Calculated properties

the Sc-Pd-Cu-In compound Sc4Pd2CuIn (R-3m) was studied in r²SCAN, where its mean Bader charge (Sc) equals 1.53 e, its mean Bader charge (Pd) equals -1.83 e, its mean Bader charge (Cu) equals -1.39 e and its mean Bader charge (In) equals -1.06 e.
the Pd-Cu-Ga compound Pd3CuGa4 (R3) was studied in r²SCAN, where its mean Bader charge (Pd) equals -0.60 e, its mean Bader charge (Cu) equals -0.07 e and its mean Bader charge (Ga) equals 0.46 e.
potassium zirconium sulfide (KZrS2) (R-3m) was studied in r²SCAN, where its mean Bader charge (K) equals 0.79 e, its mean Bader charge (Zr) equals 1.97 e and its mean Bader charge (S) equals -1.38 e.
the Y-Au-Zn compound Y2AuZn5 (Cmcm) was studied in r²SCAN, where its mean Bader charge (Y) equals 1.73 e, its mean Bader charge (Au) equals -1.61 e and its mean Bader charge (Zn) equals -0.37 e.
Within r²SCAN, W5Al (Cmmm) is found to have a mean Bader charge (W) of -0.29 e and a mean Bader charge (Al) of 1.44 e.
Within r²SCAN, potassium mercury fluoride (KHgF4) (I4/mcm) is found to have a mean Bader charge (K) of 0.91 e, a mean Bader charge (Hg) of 1.61 e and a mean Bader charge (F) of -0.63 e.
Within r²SCAN, tantalum niobium gallium carbide (TaNbGaC) (P-3m1) is found to have a mean Bader charge (Ta) of 1.34 e, a mean Bader charge (Nb) of 1.27 e, a mean Bader charge (Ga) of -0.68 e and a mean Bader charge (C) of -1.94 e.
the Y-Pd-Pt compound YPd2Pt (P4/mmm) was studied in r²SCAN, where its mean Bader charge (Y) equals 1.76 e, its mean Bader charge (Pd) equals -0.45 e and its mean Bader charge (Pt) equals -0.87 e.
Within r2SCAN+rVV10, Sn2La6Te3Se (C2/m) is found to have a mean Bader charge (La) of 1.53 e, a mean Bader charge (Sn) of -1.80 e, a mean Bader charge (Te) of -1.38 e and a mean Bader charge (Se) of -1.48 e.
cubic BiRb3 was studied in r2SCAN+rVV10, where its mean Bader charge (Rb) equals 0.66 e and its mean Bader charge (Bi) equals -1.99 e.
Tl2FeC2O6 (C2/m) was studied in r2SCAN+U+rVV10, where its mean Bader charge (Tl) equals 0.80 e, its mean Bader charge (Fe) equals 1.59 e, its mean Bader charge (C) equals 2.34 e and its mean Bader charge (O) equals -1.31 e.
Within r²SCAN, HfS (P63/mmc) is found to have a mean Bader charge (Hf) of 1.54 e and a mean Bader charge (S) of -1.54 e.
C18H14O (P-1) was studied in r2SCAN+rVV10, where its mean Bader charge (C) equals 0.03 e, its mean Bader charge (H) equals 0.05 e and its mean Bader charge (O) equals -1.21 e.
scandium hafnium antimonide (ScHfSb2) (R-3m) was studied in r²SCAN, where its mean Bader charge (Sc) equals 1.55 e, its mean Bader charge (Hf) equals 1.57 e and its mean Bader charge (Sb) equals -1.56 e.
Within r²SCAN, Ca2Ni4AlGe3 (P-4m2) is found to have a mean Bader charge (Ca) of 1.39 e, a mean Bader charge (Ni) of -0.75 e, a mean Bader charge (Al) of 1.53 e and a mean Bader charge (Ge) of -0.43 e.
the Ba-Pt-Sn compound BaPt2Sn2 (C2/m) was studied in r²SCAN, where its mean Bader charge (Ba) equals 1.36 e, its mean Bader charge (Pt) equals -1.05 e and its mean Bader charge (Sn) equals 0.37 e.
Within r²SCAN, Nb8Zn (I4/mmm) is found to have a mean Bader charge (Nb) of 0.10 e and a mean Bader charge (Zn) of -0.78 e.
Within r²SCAN, calcium lanthanum germanide (CaLaGe3) (Cmcm) is found to have a mean Bader charge (Ca) of 1.35 e, a mean Bader charge (La) of 1.47 e and a mean Bader charge (Ge) of -0.94 e.
Within r²SCAN, Sc6AsP2Te3 (C2/m) is found to have a mean Bader charge (Sc) of 1.62 e, a mean Bader charge (As) of -1.86 e, a mean Bader charge (P) of -1.99 e and a mean Bader charge (Te) of -1.31 e.
Within r²SCAN, the Hf-Fe-Ru-Al compound HfFeRuAl (F-43m) is found to have a mean Bader charge (Hf) of 1.47 e, a mean Bader charge (Fe) of -0.75 e, a mean Bader charge (Ru) of -2.17 e and a mean Bader charge (Al) of 1.45 e.
Rb3Ru2Br9 (P63/mmc) was studied in r2SCAN+rVV10, where its mean Bader charge (Rb) equals 0.86 e, its mean Bader charge (Ru) equals 0.86 e and its mean Bader charge (Br) equals -0.48 e.
Within r2SCAN+rVV10, rubidium lithium uranium telluride (Rb2LiUTe4) (P2/m) is found to have a mean Bader charge (Rb) of 0.77 e, a mean Bader charge (Li) of 0.91 e, a mean Bader charge (U) of 1.78 e and a mean Bader charge (Te) of -1.06 e.
cesium rubidium uranium selenide (CsRbUSe3) (C2/c) was studied in r2SCAN+rVV10, where its mean Bader charge (Cs) equals 0.81 e, its mean Bader charge (Rb) equals 0.80 e, its mean Bader charge (U) equals 1.92 e and its mean Bader charge (Se) equals -1.18 e.
LaCu2Zn2 (I4/mmm) was studied in r²SCAN, where its mean Bader charge (La) equals 1.50 e, its mean Bader charge (Cu) equals -0.62 e and its mean Bader charge (Zn) equals -0.13 e.
the Sc-Nb-Mn compound ScNbMn4 (R3m) was studied in r²SCAN, where its mean Bader charge (Sc) equals 1.47 e, its mean Bader charge (Nb) equals 0.37 e and its mean Bader charge (Mn) equals -0.46 e.
Cs3AtO4 (Imm2) was studied in r2SCAN+rVV10, where its mean Bader charge (Cs) equals 0.84 e, its mean Bader charge (At) equals 2.39 e and its mean Bader charge (O) equals -1.23 e.
ScTi2Pd3 (Cmmm) was studied in r²SCAN, where its mean Bader charge (Sc) equals 1.57 e, its mean Bader charge (Ti) equals 1.35 e and its mean Bader charge (Pd) equals -1.43 e.
Within r2SCAN+U, MgCoSn2V3(PO4)6 (P1) is found to have a mean Bader charge (Mg) of 1.77 e, a mean Bader charge (Co) of 1.48 e, a mean Bader charge (Sn) of 1.53 e, a mean Bader charge (V) of 2.17 e, a mean Bader charge (P) of 3.89 e and a mean Bader charge (O) of -1.51 e.
Within r²SCAN, the Y-Ag-Al compound Y5AgAl4 (P4/mmm) is found to have a mean Bader charge (Y) of 1.40 e, a mean Bader charge (Ag) of -1.46 e and a mean Bader charge (Al) of -1.38 e.
Within r²SCAN, calcium rhodium aluminum silicide (Ca3RhAl3Si2) (P-62m) is found to have a mean Bader charge (Ca) of 1.32 e, a mean Bader charge (Rh) of -2.80 e, a mean Bader charge (Al) of 1.04 e and a mean Bader charge (Si) of -2.15 e.
Mg5InSn2 (Immm) was studied in r²SCAN, where its mean Bader charge (In) equals -0.99 e and its mean Bader charge (Sn) equals -2.19 e.
Ti2AgAu (P4mm) was studied in r²SCAN, where its mean Bader charge (Ti) equals 0.88 e, its mean Bader charge (Ag) equals -0.64 e and its mean Bader charge (Au) equals -1.12 e.